{"compound": "DyMoO₄Cl", "space_group": "C2/m", "system": "Hᵢ", "method": "r²SCAN with HSE06 band edges", "unpaired electron number in the q = +1 state": 0.00, "unpaired electron number in the q = 0 state": 1, "unpaired electron number in the q = -1 state": 0.00}
{"compound": "AlTaO₄", "space_group": "C2/m", "system": "Cl_O, site 4i at 0.14 0 0.03", "method": "r²SCAN with HSE06 band edges", "unpaired electron number in the q = +1 state": 0.00, "unpaired electron number in the q = 0 state": 1}